formula & symmetry & system & functional & remark & result \\
\hline
LiMnBr3 & P21/m & - & r2SCAN+U+rVV10 & - & Curie-Weiss temperature θCW -13 K \\
NbW3Fe8 & No. 156 & - & r2SCAN + spin-orbit coupling & - & MCA constant -3.83 MJ/m³; magnetocrystalline energy -0.47 meV per magnetic atom \\
TlCuTcF6 & P312 & - & r2SCAN shifted to the HSE06 gap & - & refractive index at 589 nm 1.18 \\
HfV2Ni9 & No. 123 & - & r2SCAN + spin-orbit coupling & - & MCA constant 0.15 MJ/m³; magnetocrystalline energy 0.066 meV per magnetic atom \\
NiCrSe4 & C2/m & - & r2SCAN + spin-orbit coupling & - & MCA constant 0.93 MJ/m³; magnetocrystalline energy 0.68 meV per magnetic atom \\
SrV2O6 & C2/m & O vacancy, site 4i at 0.02 0 0.68 & r2SCAN with HSE06 band edges & further charges may be stable; The perfect crystal gains by a distortion that a defect or a carrier set off in another calculation, so it is probably unstable at 0 K, and these numbers are for the undistorted form & transition level ε(1+/0) measured from the VBM 2.85 eV; transition level ε(1+/0) measured down from the CBM 1.15 eV \\
Y3Rh9Sn3Si2 & No. 189 & hole transport & HSE06 + spin-orbit coupling & - & Seebeck coefficient α for a doping density of 1e+18/cm³ at 600 K -8 μV/K; Seebeck coefficient α for a doping density of 1e+19/cm³ at 600 K -8 μV/K; Seebeck coefficient α for a doping density of 1e+20/cm³ at 600 K -7 μV/K \\
MnOF2 & No. 14 & - & r2SCAN+U & - & magnetic moment per atom 0.00 μB/atom \\